First-principles data

| compound | symmetry | method | remark | mixing energy relative to CsSrCl3 and RbSrCl3 in the P4/mbm structure [meV atom⁻¹] |
|---|---|---|---|---|
| CsRbSr2Cl6 | Cmmm | hybrid DFT (HSE06) | doubtful: the cell and its end members may not have kept one structure | 1.501 |